## rhombohedral Ag2F6Pt [#148], under +0.75% shear between [1-100] and [0001]
PBEsol results
remark: without LO-TO splitting
highest zone-center phonon: 555 cm⁻¹

## orthorhombic Al2Ba2GeSiZn4 [#38], -2.25% [001] uniaxial strain, lateral dimensions fixed
PBEsol results
remark: without LO-TO splitting
highest zone-center phonon: 359 cm⁻¹

## YPd2As2 [P-3m1]
HSE06 results
remark: without LO-TO splitting
highest zone-center phonon: 216 cm⁻¹

## orthorhombic C2HfNbTa [#44], ε_biax = +1% in the (001) plane
PBEsol results
remark: without LO-TO splitting
highest zone-center phonon: 649 cm⁻¹

## rhombohedral AuSTeY [#166]
PET-OMAD-S (machine-learned potential) results
remark: without LO-TO splitting
highest zone-center phonon: 284 cm⁻¹

## hexagonal SSeTlY [#187], -2.4% [0001] uniaxial strain
PBEsol results
remark: without LO-TO splitting
highest zone-center phonon: 277 cm⁻¹

## hexagonal Ge2RhSi3Zr3 [#189]
PBEsol results
remark: without LO-TO splitting
highest zone-center phonon: 344 cm⁻¹

## cubic HgO6Ra2Se [#225]
PET-MAD-S 1.6 (machine-learned potential) results
remark: without LO-TO splitting
highest zone-center phonon: 557 cm⁻¹